Computed values

crystal, space group, theory, work of adhesion to Cu(001) by r2SCAN+rVV10 [J/m²], energy of the interface with Cu(001) by r2SCAN+rVV10 [J/m²], wetting ratio with Cu(001) by r2SCAN+rVV10
Y4HfN5, I4, r2SCAN+rVV10, 1.70, 1.74, 0.42